Calculated properties

transition-state theory on rev-vdW-DF2//r2SCAN+rVV10 predicts that the etch step (*Ge)SiCl3 → *GeCl + SiCl2(g) (SiCl2 leaving; once the site has reacted with 2 Cl2) on chlorine-passivated Si₀.₅Ge₀.₅(100)-2×1 surface with a single Cl bonded to every dimer atom (at the Si that starts bonded to Cl at 2.07, Cl at 2.07, Cl at 2.08, Cl at 2.69 and Ge at 2.55 Å, whose 2.07 Å bond breaks, whose 2.55 Å bond breaks, 1.22 nm² cell) (remark: r2SCAN+rVV10 missed its lab check on barriers; includes the strain of a crowded layer; one random arrangement of the alloy) has a log10 of the rate constant of crossing the barrier in s⁻¹ (25 °C) of -2.7, a log10 of the rate constant of crossing the barrier in s⁻¹ (250 °C) of 4.2 and a log10 of the rate constant of crossing the barrier in s⁻¹ (600 °C) of 7.9.
transition-state theory on HSE06-D3(BJ)//r2SCAN+rVV10 gives the reaction CH3* + H* → CH4(g) (recombinative desorption) at two neighbouring atoms of a step's edge (Si-CH3 and Si-H) on Si(001)-(2×1) with SB steps lacking rebonded edge atoms and H passivation away from the reaction site (4.73 nm² cell) (remark: r2SCAN+rVV10 missed its lab check on barriers; a spin crossing wasn't calculated; a state with two lone dangling bonds may have a lower, spin-polarized form) a log10 of the rate constant of crossing the barrier in s⁻¹ (400 °C) of -8.8, a log10 of the rate constant of crossing the barrier in s⁻¹ (600 °C) of -3.7, a log10 of the rate constant of crossing the barrier in s⁻¹ (800 °C) of -0.6 and a log10 of the rate constant of crossing the barrier in s⁻¹ (1000 °C) of 1.6.
transition-state theory on rev-vdW-DF2//r2SCAN+rVV10 predicts that the etch step (*O)3Si(OH) + HF(g) → (*O)2SiF(OH) + *OH (HF breaking the Si-O back bond) on amorphous SiO₂ surface with 1.4 free OH/nm² (at the Si that starts bonded to O at 1.62, O at 1.64, O at 1.64 and O at 1.66 Å, whose 1.64 Å bond breaks, 1.45 nm² cell) (remark: r2SCAN+rVV10 missed its lab check on barriers; a lower adsorbed state, with the proton already passed, may exist; one patch of a glass that a learned potential made; one site of one small amorphous model; the surface is metastable, as it has a lower form) has a log10 of the rate constant of crossing the barrier in s⁻¹ (from the adsorbed state, 25 °C) of -5.3, a log10 of the rate constant of crossing the barrier in s⁻¹ (from the adsorbed state, 250 °C) of 2.0 and a log10 of the rate constant of crossing the barrier in s⁻¹ (from the adsorbed state, 600 °C) of 5.9.